Calculated properties

HSE06 + SOC gives an InAs1−xPx (x = 0.375)/InAs1−xPx (x = 0.0625) heterostructure, pseudomorphic on InAs0.9375P0.0625(110) a barrier height for electrons going from the first layer to the second layer of -0.0929 eV, a barrier height for holes going from the first layer to the second layer of -0.0905 eV, a theoretical band gap Eg of the first layer of 0.540 eV and a theoretical band gap Eg of the second layer of 0.357 eV. a dielectric-dependent hybrid + SOC gives an YLuO3/Ba0.5Sr0.5Hf0.25Ti0.75O3 heterostructure, pseudomorphic on YLuO3(001) (remark: this method failed a lab check: barrier for electrons) a barrier height for electrons going from the first layer to the second layer of -3.17 eV. HSE06 + SOC gives an Al0.0625Ga0.9375As0.375P0.625/InxAl1−xP (x = 0.0625) heterostructure, pseudomorphic on GaAs(001) a barrier height for electrons going from the first layer to the second layer of -0.451 eV, a barrier height for holes going from the first layer to the second layer of 0.666 eV, a theoretical band gap Eg of the first layer of 1.71 eV and a theoretical band gap Eg of the second layer of 1.92 eV. a dielectric-dependent hybrid + SOC predicts that a KTaO3/LaAlxGa1−xO3 (x = 0.25) heterostructure, pseudomorphic on SrTiO3(001) (remark: this method failed a lab check: barrier for electrons) has a barrier height for electrons going from the first layer to the second layer of 2.32 eV. a dielectric-dependent hybrid + SOC predicts that a β-(AlxGa1−x)2O3 (x = 0.125)/β-(AlxGa1−x)2O3 (x = 0.625) heterostructure, pseudomorphic on β-Al0.25Ga1.75O3(010) has a barrier height for electrons going from the first layer to the second layer of 1.04 eV, a theoretical band gap Eg of the first layer of 5.31 eV and a theoretical band gap Eg of the second layer of 6.45 eV. HSE06 + SOC gives Ge/Si0.75Ge0.25 on Si(001) a barrier height for electrons going from the first layer to the second layer of -0.316 eV, a barrier height for holes going from the first layer to the second layer of 0.796 eV, a theoretical band gap Eg of the first layer of 0.455 eV and a theoretical band gap Eg of the second layer of 0.935 eV. HSE06 + SOC gives an InxGa1−xSb (x = 0.375)/InxGa1−xSb (x = 0.0625) heterostructure, pseudomorphic on Al0.75Ga0.25Sb(001) a barrier height for electrons going from the first layer to the second layer of 0.0499 eV, a barrier height for holes going from the first layer to the second layer of 0.0853 eV, a theoretical band gap Eg of the first layer of 0.312 eV and a theoretical band gap Eg of the second layer of 0.447 eV. HSE06 + SOC gives a GaAs/InxAl1−xP (x = 0.8125) heterostructure, pseudomorphic on GaAs(001) a barrier height for electrons going from the first layer to the second layer of 0.104 eV, a barrier height for holes going from the first layer to the second layer of 0.465 eV, a theoretical band gap Eg of the first layer of 1.30 eV and a theoretical band gap Eg of the second layer of 1.87 eV. HSE06 + SOC gives an In0.1875Al0.125Ga0.6875As0.4375P0.5625/In0.4375Ga0.5625As0.8125P0.1875 heterostructure, pseudomorphic on GaAs(001) a barrier height for electrons going from the first layer to the second layer of -0.487 eV, a barrier height for holes going from the first layer to the second layer of -0.350 eV, a theoretical band gap Eg of the first layer of 1.82 eV and a theoretical band gap Eg of the second layer of 0.985 eV. HSE06 + SOC gives GaAs0.0625Sb0.9375/In0.5Ga0.5As on InP(001) a barrier height for electrons going from the first layer to the second layer of -0.807 eV, a barrier height for holes going from the first layer to the second layer of 0.771 eV, a theoretical band gap Eg of the first layer of 0.688 eV and a theoretical band gap Eg of the second layer of 0.652 eV. HSE06 + SOC gives Si0.125Ge0.875/Ge0.9375Sn0.0625 on Ge(001) a barrier height for electrons going from the first layer to the second layer of -0.0593 eV, a barrier height for holes going from the first layer to the second layer of -0.207 eV, a theoretical band gap Eg of the first layer of 0.811 eV and a theoretical band gap Eg of the second layer of 0.546 eV. HSE06 + SOC predicts that a ZnO/Mg0.25Cd0.125Zn0.625O heterostructure, pseudomorphic on ZnO(0001) has a barrier height for electrons going from the first layer to the second layer of -0.00606 eV, a theoretical band gap Eg of the first layer of 2.47 eV and a theoretical band gap Eg of the second layer of 2.68 eV. HSE06 + SOC gives a Si1−xGex (x = 0.8125)/Si1−xGex (x = 0.40625) heterostructure, pseudomorphic on Si0.625Ge0.375(001) a barrier height for electrons going from the first layer to the second layer of -0.189 eV, a barrier height for holes going from the first layer to the second layer of 0.420 eV, a theoretical band gap Eg of the first layer of 0.753 eV and a theoretical band gap Eg of the second layer of 0.984 eV. HSE06 + SOC gives an In0.25Ga0.75As0.25Sb0.75/AlxGa1−xSb (x = 0.0625) heterostructure, pseudomorphic on GaSb(001) a barrier height for electrons going from the first layer to the second layer of 0.350 eV, a barrier height for holes going from the first layer to the second layer of -0.0328 eV, a theoretical band gap Eg of the first layer of 0.323 eV and a theoretical band gap Eg of the second layer of 0.640 eV. HSE06 + SOC gives GaP/AlP on In0.125Ga0.875P(001) a barrier height for electrons going from the first layer to the second layer of -0.503 eV, a barrier height for holes going from the first layer to the second layer of 0.636 eV, a theoretical band gap Eg of the first layer of 2.07 eV and a theoretical band gap Eg of the second layer of 2.20 eV. As measured, the interface of AlP with GaP (zincblende) has a valence band offset of 0.55 eV (GaP's edge is the higher). HSE06 + SOC predicts that a CdSe/Cd0.5625Mg0.4375S0.5Se0.5 heterostructure, pseudomorphic on Zn0.125Cd0.875Se(001) has a barrier height for electrons going from the first layer to the second layer of 0.559 eV, a barrier height for holes going from the first layer to the second layer of 0.489 eV, a theoretical band gap Eg of the first layer of 1.37 eV and a theoretical band gap Eg of the second layer of 2.42 eV. HSE06 + SOC gives a Si1−xGex (x = 0.0625)/Si1−xGex (x = 0.59375) heterostructure, pseudomorphic on Si(001) a barrier height for electrons going from the first layer to the second layer of 0.194 eV, a barrier height for holes going from the first layer to the second layer of -0.554 eV, a theoretical band gap Eg of the first layer of 1.07 eV and a theoretical band gap Eg of the second layer of 0.713 eV. HSE06 + SOC gives a Ge/Al0.25Ga0.75P0.75Sb0.25 heterostructure, pseudomorphic on Ge(110) (remark: this method failed a lab check: barrier for electrons) a barrier height for electrons going from the first layer to the second layer of 0.260 eV. HSE06 + SOC gives an AlP/GaAs1−xPx (x = 0.1875) heterostructure, pseudomorphic on In0.3125Al0.6875P(001) a barrier height for electrons going from the first layer to the second layer of 0.498 eV, a barrier height for holes going from the first layer to the second layer of -0.919 eV, a theoretical band gap Eg of the first layer of 1.99 eV and a theoretical band gap Eg of the second layer of 1.57 eV. HSE06 + SOC gives an InxGa1−xAs (x = 0.875)/InxAl1−xSb (x = 0.3125) heterostructure, pseudomorphic on InAs(001) a barrier height for electrons going from the first layer to the second layer of 1.35 eV, a barrier height for holes going from the first layer to the second layer of -0.425 eV, a theoretical band gap Eg of the first layer of 0.256 eV and a theoretical band gap Eg of the second layer of 1.18 eV. HSE06 + SOC gives an InxGa1−xAs (x = 0.5625)/InP heterostructure, pseudomorphic on InP(110) a barrier height for electrons going from the first layer to the second layer of 0.320 eV, a barrier height for holes going from the first layer to the second layer of 0.456 eV, a theoretical band gap Eg of the first layer of 0.608 eV and a theoretical band gap Eg of the second layer of 1.38 eV. a dielectric-dependent hybrid + SOC gives a β-(InxGa1−x)2O3 (x = 0.25)/β-Ga2O3 heterostructure, pseudomorphic on β-In0.25Ga1.75O3(−201) a barrier height for electrons going from the first layer to the second layer of 0.0403 eV, a theoretical band gap Eg of the first layer of 4.54 eV and a theoretical band gap Eg of the second layer of 4.80 eV. HSE06 + SOC gives an In0.5Ga0.5As0.125P0.875/In0.5Al0.3125Ga0.1875As0.3125P0.6875 heterostructure, pseudomorphic on InP(001) a barrier height for electrons going from the first layer to the second layer of 0.153 eV, a barrier height for holes going from the first layer to the second layer of 0.126 eV, a theoretical band gap Eg of the first layer of 1.30 eV and a theoretical band gap Eg of the second layer of 1.58 eV. HSE06 + SOC gives a Si/Si1−xGex (x = 0.0625) heterostructure, pseudomorphic on Si0.25Ge0.75(001) a barrier height for electrons going from the first layer to the second layer of 0.0477 eV, a barrier height for holes going from the first layer to the second layer of -0.0361 eV, a theoretical band gap Eg of the first layer of 0.627 eV and a theoretical band gap Eg of the second layer of 0.639 eV. HSE06 + SOC predicts that a GaAs/In0.6875Ga0.3125As0.0625P0.9375 heterostructure, pseudomorphic on GaAs(001) has a barrier height for electrons going from the first layer to the second layer of -0.0415 eV, a barrier height for holes going from the first layer to the second layer of 0.323 eV, a theoretical band gap Eg of the first layer of 1.30 eV and a theoretical band gap Eg of the second layer of 1.59 eV. HSE06 + SOC predicts that a GaAs/InxAl1−xAs (x = 0.25) heterostructure, pseudomorphic on GaAs(110) has a barrier height for electrons going from the first layer to the second layer of 0.0864 eV, a barrier height for holes going from the first layer to the second layer of 0.271 eV, a theoretical band gap Eg of the first layer of 1.30 eV and a theoretical band gap Eg of the second layer of 1.66 eV. HSE06 + SOC gives Si0.15625Ge0.84375/Ge0.9375Sn0.0625 on Ge(001) a barrier height for electrons going from the first layer to the second layer of -0.0708 eV, a barrier height for holes going from the first layer to the second layer of -0.227 eV, a theoretical band gap Eg of the first layer of 0.844 eV and a theoretical band gap Eg of the second layer of 0.546 eV. HSE06 + SOC predicts that ZnSe/Zn0.8125Mg0.1875Se on ZnSe(001) has a barrier height for electrons going from the first layer to the second layer of 0.0323 eV, a barrier height for holes going from the first layer to the second layer of 0.134 eV, a theoretical band gap Eg of the first layer of 2.32 eV and a theoretical band gap Eg of the second layer of 2.49 eV. HSE06 + SOC predicts that an Al0.875Ga0.125P0.75Sb0.25/AlxGa1−xAs (x = 0.9375) heterostructure, pseudomorphic on AlAs0.625P0.375(110) has a barrier height for electrons going from the first layer to the second layer of 0.166 eV, a barrier height for holes going from the first layer to the second layer of 0.208 eV, a theoretical band gap Eg of the first layer of 1.45 eV and a theoretical band gap Eg of the second layer of 1.83 eV. HSE06 + SOC predicts that an In0.9375Ga0.0625As0.9375Sb0.0625/In0.625Ga0.375As0.75Sb0.25 heterostructure, pseudomorphic on InAs(001) has a barrier height for electrons going from the first layer to the second layer of 0.140 eV, a barrier height for holes going from the first layer to the second layer of -0.207 eV, a theoretical band gap Eg of the first layer of 0.202 eV and a theoretical band gap Eg of the second layer of 0.134 eV. HSE06 + SOC gives Mg0.25Zn0.75O/Mg0.375Zn0.625O on GaN(0001) a barrier height for electrons going from the first layer to the second layer of 0.183 eV, a theoretical band gap Eg of the first layer of 3.02 eV and a theoretical band gap Eg of the second layer of 3.33 eV. HSE06 + SOC predicts that AlAs0.75P0.25/Al0.9375Ga0.0625As on AlAs0.8125P0.1875(001) has a barrier height for electrons going from the first layer to the second layer of 0.118 eV, a barrier height for holes going from the first layer to the second layer of -0.164 eV, a theoretical band gap Eg of the first layer of 1.98 eV and a theoretical band gap Eg of the second layer of 1.93 eV.